First-principles data

Y3GaTe2 (Immm, No. 71)
functional: r²SCAN+rVV10
mean Bader atomic volume of yttrium: 17.2 Å3
mean Bader atomic volume of gallium: 36.8 Å3
mean Bader atomic volume of tellurium: 39.9 Å3

RhPd4Cu5 (P4/mmm, No. 123)
functional: r²SCAN
mean Bader atomic volume of rhodium: 15.2 Å3
mean Bader atomic volume of palladium: 15.6 Å3
mean Bader atomic volume of copper: 10.8 Å3

Rb2TlBaBr5 (Cmc2_1, No. 36)
functional: r²SCAN+rVV10
mean Bader atomic volume of rubidium: 30.5 Å3
mean Bader atomic volume of thallium: 34.4 Å3
mean Bader atomic volume of barium: 28.3 Å3
mean Bader atomic volume of bromine: 45.2 Å3

Ba4SnTeBr2 (P2/m, No. 10)
functional: r²SCAN+rVV10
mean Bader atomic volume of barium: 31.7 Å3
mean Bader atomic volume of tin: 60.6 Å3
mean Bader atomic volume of tellurium: 56.0 Å3
mean Bader atomic volume of bromine: 44.1 Å3

SrPd2ZnGa (I-4m2)
functional: r²SCAN
mean Bader atomic volume of strontium: 18.8 Å3
mean Bader atomic volume of palladium: 24.3 Å3
mean Bader atomic volume of zinc: 15.7 Å3
mean Bader atomic volume of gallium: 17.3 Å3

ThAgSn (P6_3/mmc, No. 194)
functional: r²SCAN
mean Bader atomic volume of thorium: 25.5 Å3
mean Bader atomic volume of silver: 22.4 Å3
mean Bader atomic volume of tin: 28.3 Å3

LaRu2In2B (P4/mmm, No. 123)
functional: r²SCAN
mean Bader atomic volume of lanthanum: 22.8 Å3
mean Bader atomic volume of ruthenium: 18.6 Å3
mean Bader atomic volume of indium: 21.1 Å3
mean Bader atomic volume of boron: 10.2 Å3

KAuAt4O12 (C2, No. 5)
functional: r²SCAN
mean Bader atomic volume of potassium: 18.0 Å3
mean Bader atomic volume of gold: 18.3 Å3
mean Bader atomic volume of astatine: 15.9 Å3
mean Bader atomic volume of oxygen: 14.2 Å3

C8H10BaN4O8 (P-1, No. 2)
functional: r²SCAN+rVV10
mean Bader atomic volume of barium: 24.5 Å3
mean Bader atomic volume of carbon: 6.7 Å3
mean Bader atomic volume of oxygen: 16.7 Å3
mean Bader atomic volume of nitrogen: 13.3 Å3
mean Bader atomic volume of hydrogen: 2.8 Å3

C14H12ClN5 (P-1)
functional: r²SCAN+rVV10
mean Bader atomic volume of carbon: 9.4 Å3
mean Bader atomic volume of hydrogen: 5.3 Å3
mean Bader atomic volume of nitrogen: 17.1 Å3
mean Bader atomic volume of chlorine: 28.8 Å3

MoMnCo2 (Fm-3m, No. 225)
functional: r²SCAN
mean Bader atomic volume of molybdenum: 14.6 Å3
mean Bader atomic volume of manganese: 10.9 Å3
mean Bader atomic volume of cobalt: 12.6 Å3

Rb2CuVCl6 (P-3m1, No. 164)
functional: r²SCAN+U+rVV10
mean Bader atomic volume of rubidium: 27.1 Å3
mean Bader atomic volume of copper: 11.3 Å3
mean Bader atomic volume of vanadium: 9.3 Å3
mean Bader atomic volume of chlorine: 28.1 Å3

BaMo2F8 (Immm, No. 71)
functional: r²SCAN+U
mean Bader atomic volume of barium: 23.0 Å3
mean Bader atomic volume of molybdenum: 13.0 Å3
mean Bader atomic volume of fluorine: 14.0 Å3

Zr2Pd3Cu4 (C2/m, No. 12)
functional: r²SCAN
mean Bader atomic volume of zirconium: 12.8 Å3
mean Bader atomic volume of palladium: 17.8 Å3
mean Bader atomic volume of copper: 13.6 Å3

Sr2IrSi2 (C2/m, No. 12)
functional: r²SCAN
mean Bader atomic volume of strontium: 20.3 Å3
mean Bader atomic volume of iridium: 28.2 Å3
mean Bader atomic volume of silicon: 25.3 Å3

AgZn2F5 (Cmcm, No. 63)
functional: r²SCAN
mean Bader atomic volume of silver: 19.7 Å3
mean Bader atomic volume of zinc: 8.7 Å3
mean Bader atomic volume of fluorine: 13.2 Å3

Mg2In4Ga (P1, No. 1)
functional: r²SCAN
mean Bader atomic volume of magnesium: 8.6 Å3
mean Bader atomic volume of indium: 30.2 Å3
mean Bader atomic volume of gallium: 23.6 Å3

Rb2YInCl6 (P2_1/c, No. 14)
functional: r²SCAN+rVV10
mean Bader atomic volume of rubidium: 28.4 Å3
mean Bader atomic volume of yttrium: 13.9 Å3
mean Bader atomic volume of indium: 30.2 Å3
mean Bader atomic volume of chlorine: 35.9 Å3

HfNiGa4 (Cmcm)
functional: r²SCAN
mean Bader atomic volume of hafnium: 15.4 Å3
mean Bader atomic volume of nickel: 13.8 Å3
mean Bader atomic volume of gallium: 16.0 Å3

SrNb4O11 (P6_322, No. 182)
functional: r²SCAN
mean Bader atomic volume of strontium: 16.6 Å3
mean Bader atomic volume of niobium: 8.9 Å3
mean Bader atomic volume of oxygen: 13.7 Å3

RbCuO2 (Cmcm, No. 63)
functional: r²SCAN
mean Bader atomic volume of rubidium: 27.1 Å3
mean Bader atomic volume of copper: 13.0 Å3
mean Bader atomic volume of oxygen: 16.4 Å3

CaMg4Pd2 (P4_2/mnm, No. 136)
functional: r²SCAN
mean Bader atomic volume of calcium: 15.7 Å3
mean Bader atomic volume of magnesium: 8.7 Å3
mean Bader atomic volume of palladium: 48.4 Å3

Sc4CCl6 (Pbam, No. 55)
functional: r²SCAN
mean Bader atomic volume of scandium: 10.3 Å3
mean Bader atomic volume of carbon: 18.9 Å3
mean Bader atomic volume of chlorine: 28.2 Å3

Rb2MgNiF6 (P4/mmm, No. 123)
functional: r²SCAN+U
mean Bader atomic volume of rubidium: 20.9 Å3
mean Bader atomic volume of magnesium: 4.6 Å3
mean Bader atomic volume of nickel: 8.8 Å3
mean Bader atomic volume of fluorine: 13.2 Å3